Q: What does r2SCAN with HSE06 band edges + a hydrogenic model with r2SCAN's band mass give for substitutional titanium on the copper site in cuprite Cu$_{2}$O (growth conditions chosen to minimise the dopant's formation energy, chemical potentials of -6.86 eV (Ti) and 0 eV (Cu) referenced to the elements) (remark: not checked against measurements)?
A: The defect formation energy at the valence band maximum (q = 0) is 6.45 eV.

Q: What does ωB97M-V//r2SCAN+rVV10 give for NMe3 adsorbed on α-cristobalite SiO2(101) with 4.9 single silanols per nm² (molecular adsorption, coverage 0.61 nm⁻²) (remark: the same calculation in r2SCAN+rVV10 missed its lab check)?
A: The energy of adsorption, negative when adsorption is favorable is -0.81 eV.

Task: estimate the scalar-relativistic r2SCAN result for a pair of neutral Ni and Zr atoms in vacuum (lowest-lying electronic state obtained).
Answer: energy gap between the two lowest electronic configurations found at 0.5 Å 0.61 eV, energy gap between the two lowest electronic configurations found at 0.6 Å 0.54 eV, energy gap between the two lowest electronic configurations found at 0.7 Å 0.18 eV, energy gap between the two lowest electronic configurations found at 0.8 Å 0.50 eV, energy gap between the two lowest electronic configurations found at 0.9 Å 0.50 eV and energy gap between the two lowest electronic configurations found at 1 Å 0.39 eV

Task: estimate the scalar-relativistic CCSD(T) result for an isolated pair of neutral B and Tc atoms (lowest electronic state found, head-on collision, by centre-of-mass energy) (remark: not checked against measurements).
Answer: distance of closest approach at 1000 eV 0.3799 Å and distance of closest approach at 3000 eV 0.2384 Å

Q: What does GGA-PBEsol give for anatase TiO2 with 2 In for Ti and 2 F for O in 8 formula units (lowest arrangement found, stress-free, space group P-421m, the ideal anatase cell's axes a ≤ b, single domain at 0 K and fixed strain) (remark: the same calculation in r2SCAN+rVV10 missed its lab check)?
A: The dielectric constant along b between fields of ±1 MV/cm is 50.5, the ΔP$_{b}$ from 0 to 1 MV/cm (E ∥ b) is 4.39 μC/cm² and the energy stored per unit volume in a 1 MV/cm field parallel to b is 2.17 J/cm³.

Task: estimate the r2SCAN+rVV10+SOC result for Se_Sn in free-standing monolayer 1T-SnSe$_{2}$ (remark: one charge is never the lowest in HSE06 (negative U); an unsure charge correction; such values missed their lab check).
Answer: (2+/+) thermodynamic transition level above the valence band edge 0.00 eV, (2+/+) thermodynamic transition level below the conduction band edge 1.07 eV and vacuum-aligned ε(+2/+1) -6.29 eV

Q: What does r²SCAN give for Mn at a (10$\bar{1}$2)[1$\bar{2}$10] STGB in hcp Ru (substitutional at Ru site, 5.84 solute atoms/nm²) (remark: the functionals differ on the solute's moment)?
A: The manganese solute magnetic moment is 2.88 Bohr magnetons.

Task: estimate the PBEsol on HSE06 geometries result for a vacancy of Ti in rutile TiO2 (P42/mnm) (charge 0, spin 1, about C1 symmetry, nucleus: O with 1 O at 1.21 Å and 2 Ti at 2.41 to 2.61 Å, 1.21 Å from the atom with the most spin) (remark: the state is in doubt).
Answer: isotropic hyperfine interaction with the oxygen-17 nucleus -14.4 MHz, oxygen-17 anisotropic hyperfine constant b, defined by A∥ = a + 2b 35.6 MHz, ¹⁷O nuclear quadrupole coupling e²Qq/h -9.58 MHz and site spin magnetisation (Voronoi-cell integration) 0.800 electrons

Q: What does r2SCAN+rVV10 give for one W atom on free-standing monolayer 1H-MoS2 with one S vacancy in the upper face, at 2% biaxial tension (remark: not checked against measurements)?
A: The E$_{b}$(top→bottom) through the sheet, referenced to the landing site is 2.29 eV, the E$_{b}$(bottom→top) through the sheet, referenced to the landing site is 1.98 eV and the permeation barrier across the sheet, referenced to the lowest-energy site is 2.41 eV.

Task: estimate the r2SCAN+rVV10 result for the P21/c monoclinic phase of HfO$_{2}$ with Ti dopants occupying 25% of cation sites (zero external stress, random alloy modelled by one Hf$_{24}$Ti$_{8}$O$_{64}$ SQS) (remark: not checked against measurements).
Answer: mean electronic dielectric constant 5.09

Task: estimate the transition-state theory on ωB97M-V//PBE0-D3(BJ) result for the gas-phase reaction RuF3 + H2 → RuHF2 + HF (remark: not checked against measurements; oxidative addition wasn't searched).
Answer: log10 of the pseudo-first-order rate coefficient (s⁻¹) at 200 °C under 100 Pa of the co-reactant -1.0, log10 of the pseudo-first-order rate coefficient (s⁻¹) at 300 °C under 100 Pa of the co-reactant -0.1 and log10 of the pseudo-first-order rate coefficient (s⁻¹) at 400 °C under 100 Pa of the co-reactant 0.5

Task: estimate the r²SCAN result for the N_O defect in amorphous InGaZnO$_{4}$ with a low mass density of 4.75 g cm⁻³ (charge -1, as a nitride ion, with N bonded to Ga at 1.85 Å, Zn at 1.95 Å, In at 2.06 Å, Ga at 2.26 Å) (remark: a learned potential made the glass).
Answer: highest local vibrational mode frequency of the defect (harmonic, frozen host) 770 1/cm and net charge on that N (Bader partitioning) -1.57 e

Q: What does RPBE//rev-vdW-DF2 give for the reaction Ir(EtCp)(chd)* + O* → Ir(cyclo[C(CHCH3)CHCHCHCH])(chd)* + OH* on Ir(111) (chd: 1,3-cyclohexadiene)?
A: The activation energy relative to the separately adsorbed reactants is 1.09 eV.

Task: estimate the PBE0-D3(BJ) on r2SCAN+rVV10 geometries result for the reaction Si-C + H2O → Si-OH + H-C of one molecule with one Si-C bond in a-SiCN:H with 39 at.% H (modeled as Si$_{36}$N$_{22}$C$_{28}$H$_{54}$) (attack on one representative Si center with 1 H, 1 N and 2 C neighbors, breaking its 1.85 Å bond to C with 1 H and 3 Si neighbors at 106°, 110° and 116° to that bond) (remark: the glass is a bond-switching model).
Answer: calculated Γ-point band gap of the cell before the molecule is introduced 5.67 eV, calculated supercell band gap at Γ with the unreacted molecule nearby 5.68 eV, calculated E$_{g}$(Γ) at the transition state 5.59 eV and calculated cell bandgap at the Γ point after the reaction 5.69 eV

Task: estimate the RPBE//rev-vdW-DF2 result for the reaction Ti(N(CH3)2)* + H* → Ti* + HN(CH3)2* on N/Ti-terminated TiN(100) (remark: this method puts whole depositions too far uphill).
Answer: reaction energy relative to isolated adsorbed species, without coadsorbate interactions 0.56 eV

Task: estimate the CCSD(T)//ωB97X-D3(BJ) result for the gas-phase electron-impact dissociative ionization MoCl$_{4}$I + e⁻ → I⁺ + MoCl$_{4}$ + 2e⁻ (remark: not checked against measurements; some of this molecule's thresholds have a large triples correction; includes a large, rough spin-orbit shift).
Answer: thermochemical threshold E$_{th}$(0 K) 10.90 eV

Q: What does ωB97M-V/SMD//B3LYP-D4 give for the aqueous cleavage of the Si-O bond of Si(OSiH3)2(CH3)-OSiH3 (a cluster model of a low-k organosilicate) by H3PO4 (3 further explicit waters, etchant at 1 mol/L, associative path) (remark: this method missed its lab check)?
A: The Gibbs free energy barrier at 25 °C (largest rise from the reactants or any preceding minimum) is 88.0 kJ mol⁻¹, the log10 of the per-bond transition state theory rate in s⁻¹ at 25 °C in 1 M etchant is -2.6 and the common logarithm of the per-bond second-order rate constant k$_{2}$ in L mol⁻¹ s⁻¹ (Eyring theory, 25 °C, infinite dilution) is -2.6.

Q: What does r2SCAN+rVV10 give for the band of the antisymmetric Si-C stretch of CH3 bonded to Si (mixed with the rock of CH3 bonded to Si; one mode per cell) at the reacting site after the step O-H* + SiMe3(NMe2) → O-SiMe3* + HNMe2 on hydroxyl-covered monoclinic HfO$_{2}$(001) with 7.6 bridged OH groups per nm² (simulation cell of 1.1 nm²) (remark: the product may have lower forms)?
A: The mean bond length ⟨r⟩ of the stretching bonds is 1.868 Å, the bond-projected interatomic force constant in Cartesian coordinates is 14.7 eV/Å² and the fraction of the band's vibrational character from the assigned motion is 50 %.

Q: What does LAK on r2SCAN geometries give for SiGe (F-43m) with Ga replacing 3.7% of the Ge atoms (8.7×10²⁰ cm⁻³) (ordered alloy, periodic dopants in charge state q = 0, undoped lattice parameters from r2SCAN, w/o SOC) (remark: not checked against measurements)?
A: The penetration of the Fermi level into the valence band is 0.318 eV and the CBM position above E$_{F}$ is 1.361 eV.

Task: estimate the LDA result for wurtzite Al$_{0.67}$Sc$_{0.33}$N doped with Si (6.25% of cation sites), charge-compensated by cation vacancies (2.08% of cation sites) (no applied stress, one SQS realization with cell contents Al$_{28}$Sc$_{16}$Si$_{3}$N$_{48}$, uniformly poled (one domain)) (remark: not checked against measurements).
Answer: C11 301 GPa, C12 150 GPa, C13 130 GPa, C33 183 GPa and C44 92 GPa

Q: What does a collision-limit estimate on ωB97M-V//PBE0-D3(BJ) give for the gas-phase reaction Sc(hmds)3 → Sc(hmds)2 + hmds (hmds: bis(trimethylsilyl)amido) (remark: not checked against measurements)?
A: The log10 of an upper bound on the high-pressure rate constant in s⁻¹ at 200 °C is -30.0, the log10 of an upper bound on the high-pressure rate constant in s⁻¹ at 300 °C is -20.8 and the log10 of an upper bound on the high-pressure rate constant in s⁻¹ at 400 °C is -14.3.

Q: What does HSE06-D3(BJ)//r2SCAN+rVV10 give for the reaction O-H* + Hf(MeCp)2Me(OMe) → O-Hf(MeCp)2(OMe)* + CH4 (Hf(MeCp)2Me(OMe) = methoxo(methyl)bis(methylcyclopentadienyl)hafnium) on amorphous WO3 with 4.1 OH per nm² (a model of tungsten's native oxide) (1.46 nm² cell) (remark: not checked against measurements; one patch of a glass that a learned potential made)?
A: The ΔE, separated reactants → adsorbed products is -3.23 eV, the reaction energy between isolated reactants and isolated products is -2.96 eV and the by-product desorption energy is 0.28 eV.

Task: estimate the ωB97M-V//ωB97X-D3(BJ) result for the gas-phase dissociation Mo(NtBu)Br⁺ → MoBr + NtBu⁺ (rearranged) (remark: not checked against measurements).
Answer: ΔE$_{diss}$(0 K) 3.18 eV

Q: What does r²SCAN give for an O atom (bonded to 2 Ga and 1 Zn; 2.93 Å from the defect) at an O vacancy (charge 0; the missing O was bonded to 2 Ga and 1 Zn; nearest metals Ga at 1.5 Å, Ga at 1.8 Å, Ga at 3.2 Å, Zn at 3.3 Å and Zn at 3.4 Å) in amorphous In-Ga-Zn oxide (In:Ga:Zn = 1:1:2) (remark: not checked against measurements; a learned potential made the glass; includes a lasting rearrangement of the glass; with the core hole its sign may differ)?
A: The O 1s XPS binding energy shift (initial-state approximation) referenced to the mean of all O sites in the defect-free film is -0.37 eV and the O 1s binding energy shift without final-state effects, relative to the same atom in the absence of the defect is 0.35 eV.